Computed values

We ran DFT-r2SCAN on AuFeLa4 [C2/c] and found that its calculated band gap with spin-orbit coupling is 0.00 eV.
When CNTi4 [P2_1/c] is calculated with DFT-r2SCAN, the elastic constant (C46) is -10.8 GPa.
We ran DFT-r2SCAN on SrPt3Cu2 [P6/mmm] and found that its colour CIELAB (L*) is 83, its colour CIELAB (a*) is -1, its colour CIELAB (b*) is 4 and its colour CIELAB (C*) is 5.
When AgAl2CaZn2 [P-3m1] is calculated with DFT-r2SCAN, the colour CIELAB (L*) is 85, the colour CIELAB (a*) is -1, the colour CIELAB (b*) is 8 and the colour CIELAB (C*) is 8.
When CNTi4Zn2 [P-3m1] is calculated with DFT-r2SCAN, the bulk modulus is 142 GPa.
When As4HfNi2Pd2TiZr [Pm] is calculated with DFT-r2SCAN, the elastic constant (C44) is 71.2 GPa, the elastic constant (C55) is 56.5 GPa, the elastic constant (C66) is 71.9 GPa, the elastic constant (C15) is 6.1 GPa, the elastic constant (C25) is 0.7 GPa and the elastic constant (C35) is 4.2 GPa.
When MnPd6Pt [Fm-3m] is calculated with DFT-r2SCAN, the volume is 14.9 Å³/atom.
We ran DFT-r2SCAN on AlAu4Ba2Si3 [P-4m2] and found that its calculated band gap is 0.00 eV.
When Ru2Sc7Se2 [Imm2] is calculated with DFT-r2SCAN, the plasma frequency is 1.48 eV, the rms Fermi velocity is 1.50 ×10⁵ m/s, the resistivity times mean free path is 37.3 ×10⁻¹⁶ Ω m², the lowest plasma frequency is 1.26 eV, the highest plasma frequency is 1.66 eV and the resistivity times mean free path along best axis is 32.4 ×10⁻¹⁶ Ω m².
We ran r2SCAN+rVV10 shifted to the HSE06 gap on Al2BrISe2 [Cm] and found that its refractive index at long wavelengths is 2.09, its electronic permittivity is 4.38, its refractive index at 589 nm is 2.17, its birefringence at long wavelengths is 0.122, its birefringence at 589 nm is 0.135 and its Abbe number is 21.
We ran r2SCAN+U shifted to the HSE06 gap on O6ScVY2 [R3] and found that its onset of direct absorption at 1 per μm is 3.18 eV, its calculated onset above band gap is 0.09 eV, its onset of direct absorption at 10 per μm is 5.31 eV, its direct absorption at 589 nm is 0.00 per μm and its efficiency of an ideal solar cell 0.5 μm thick by direct absorption is 1.1 %.
When Ag3In2Sc4 [C2/m] is calculated with DFT-r2SCAN, the interband ε2 (3 eV) is 10 and the interband ε2 (5 eV) is 10.
When Cu3F2O6Se2 [C2/m] is calculated with r2SCAN+U+rVV10, the net moment is 0.00 μB/atom.
We ran DFT-r2SCAN on zinc hexafluorosilicate (ZnSiF6) [P-31c] and found that its hole mass (in the ab plane) is 5.7 m_e and its hole mass (along c) is 5.3 m_e.
When K2P2S6 [Immm] is calculated with r2SCAN+rVV10, the electrons per atom (filled shells, K 3p) is 6.0, the band centre from the valence band top (filled shells, K 3p) is -12.97 eV, the electrons per atom (filled shells, P 3p) is 2.9, the electrons per atom (filled shells, S 3p) is 4.6 and the band centre from the valence band top (filled shells, S 3p) is -2.33 eV.
We ran DFT-r2SCAN on CuH4O12S2Tb2 [P2_1/c] and found that its mean electron mass is 8.80 m_e.
We ran DFT-r2SCAN on Ir6Zn5Si [Immm] and found that its nearest neighbours (Ir–Si) is 2.50 Å and its nearest neighbours (Ir–Zn) is 2.55 Å.
When InIr3Sc4 [P4/mmm] is calculated with DFT-r2SCAN, the magnetisation is 0.010 T and the spin polarisation at Fermi level is 15 %.
When Ge2Pt3Sr [P6/mmm] is calculated with DFT-r2SCAN, the energy of formation is -0.71 eV/atom.
We ran DFT-r2SCAN on B4Ca2CoIr2Rh2 [Fmmm] and found that its volume is 13.1 Å³/atom.
When Ca2Pd6Pt3Sr [R-3m] is calculated with DFT-r2SCAN, the field gradient Vzz (Sr) is 8.81 ×10²¹ V/m², the field gradient's asymmetry (Sr) is 0.00, the quadrupole coupling size (Sr) is 65.0 MHz, the highest NQR line (Sr) is 10.8 MHz, the field gradient Vzz (Ca) is 0.59 ×10²¹ V/m² and the field gradient's asymmetry (Ca) is 0.00.
When calcium ferrite (CaFe2O4) [Cmcm] is calculated with r2SCAN+U, the mean Bader charge (Ca) is 1.57 e, the mean Bader charge (Fe) is 1.88 e and the mean Bader charge (O) is -1.33 e.
When Ag3Ba [R-3m] is calculated with DFT-r2SCAN, the mean Bader basin volume (Ba) is 30.5 Å³ and the mean Bader basin volume (Ag) is 26.3 Å³.
When C17H15NO2S [P-1] is calculated with r2SCAN+rVV10, the electron density of states mass is 4.6 m_e, the effective density of conduction states at 300 K is 2.5e+20 per cm³, the distance to the next conduction band is 0.15 eV, the hole mass is 8.2 m_e, the hole density of states mass is 6.3 m_e and the effective density of valence states at 300 K is 4e+20 per cm³.